Crystal & System & Method & Remark & Result \\
\hline
scandium–zinc neutral-atom pair in isolation & lowest state found, E(AB) − E(A) − E(B) & scalar-relativistic CCSD(T) & not checked against measurements & interaction energy ΔE_int at 1.8 Å 4.870 eV; interaction energy ΔE_int at 2 Å 2.621 eV; interaction energy ΔE_int at 2.2 Å 1.500 eV; interaction energy ΔE_int at 2.4 Å 0.777 eV; interaction energy ΔE_int at 2.6 Å 0.352 eV \\
substitutional chlorine impurity (Cl_O) in an amorphous oxide of In and Zn in the atomic ratio 1:1 & charge -1, as a chloride ion, with two electrons trapped near it, with Cl bonded to In at 2.49 Å, In at 2.72 Å, In at 2.74 Å, In at 2.95 Å & DFT-r2SCAN & a learned potential made the glass; in a larger cell the conduction band may take its electrons & wavenumber of the highest harmonic normal mode of the defect in a frozen host 250 cm⁻¹; Bader charge of that Cl -0.65 e \\
GaCl3 adsorbed at the bare (010) face of β-Ga2O3 & coverage 0.73 per nm², reacted: split into GaCl2 (on Ga and O) and Cl (on Ga), 1 Ga-Cl bond opened & rev-vdW-DF2//r2SCAN+rVV10 & not checked against measurements; counts from the monomer, though the vapour can be largely dimers; the surface is metastable, as it has a lower form; other products may be lower & reactive adsorption energy from the gas (negative if exothermic) -3.37 eV \\
a-InGaZnO (In:Ga:Zn = 4:2:3) & O atom (bonded to 3 In and 1 Zn at 1.94 to 2.28 Å), defect-free quenched configuration #3 & DFT-r2SCAN & such values missed their lab check; a learned potential made the glass & C_Q(¹⁷O) -1.31 MHz; quadrupole asymmetry parameter η 0.75 \\
Si(nPr)Cl3 adsorbed on bare Cu(111) & coverage 1.14 per nm², intact & vdW-DF2 & the same calculation in r2SCAN+rVV10 missed its lab check; at best metastable, as a reacted form is lower in r2SCAN+rVV10 & adsorbate binding energy E_b (more negative = stronger binding) -0.54 eV \\
the gas-phase dissociative electron attachment e⁻ + MoOFCl → MoOF⁻ + Cl & - & PBE0-D3(BJ)//ωB97X-D3(BJ) & not checked against measurements & thermochemical threshold E_th(0 K) 3.19 eV \\
gas-phase ion-pair formation e⁻ + Ta(O)H(OiPr)2 → TaH(OiPr)2⁺ + O⁻ + e⁻ & - & r2SCAN-D4//ωB97X-D3(BJ) & not checked against measurements & thermochemical threshold E_th(0 K) 12.88 eV \\
MAX-phase Ti2GeC & r2SCAN-relaxed structure & PBEsol + Boltzmann transport with a constant mean free path & the same calculation in r2SCAN missed its lab check; a component's sign depends on the scattering that is assumed & ordinary low-field Hall coefficient R_H for B ∥ a at 295 K (negative for electrons) -1.51 ×10⁻¹⁰ m³/C; low-field ordinary Hall coefficient R_H at 295 K for B ∥ c -2.29 ×10⁻¹⁰ m³/C; orientationally averaged weak-field ordinary Hall coefficient at 295 K -1.77 ×10⁻¹⁰ m³/C \\
technetium–rhodium neutral-atom pair in isolation & lowest electronic state found, interaction energy divided by the bare nuclear Coulomb repulsion & scalar-relativistic r2SCAN & not checked against measurements & Coulomb screening function at an internuclear distance of 0.7 Å 0.0234; Coulomb screening function at an internuclear distance of 0.8 Å 0.0155; Coulomb screening function at an internuclear distance of 0.9 Å 0.0101 \\
selenium–barium neutral-atom pair in isolation & lowest state found, E(AB) − E(A) − E(B) & scalar-relativistic r2SCAN & not checked against measurements & interaction energy ΔE_int at 1.3 Å 73.06 eV; interaction energy ΔE_int at 1.4 Å 49.61 eV; interaction energy ΔE_int at 1.5 Å 33.53 eV; interaction energy ΔE_int at 1.6 Å 22.04 eV; interaction energy ΔE_int at 1.8 Å 8.241 eV; interaction energy ΔE_int at 2 Å 1.090 eV \\
manganese–niobium neutral-atom pair in isolation & lowest electronic state found, unrestricted calculation & scalar-relativistic r2SCAN & - & twice the total spin projection (2S_z) at 0.6 Å 2; twice the total spin projection (2S_z) at 0.7 Å 0.00; twice the total spin projection (2S_z) at 0.8 Å 0.00; twice the total spin projection (2S_z) at 0.9 Å 0.00; twice the total spin projection (2S_z) at 1 Å 0.00; twice the total spin projection (2S_z) at 1.1 Å 0.00 \\
initially bare amorphous InGaZnO4, after adsorbing 1.7 HCl per nm² & removal of one surface atom as ZnCl2(g), 1.16 nm² cell & rev-vdW-DF2//r2SCAN+rVV10 & not checked against measurements; a rebuilt layer, which a real surface needn't reach; an upper bound; one patch of a glass that a learned potential made & ΔE_removal at the most favorable site found, with any ligands drawn from the surface 2.96 eV \\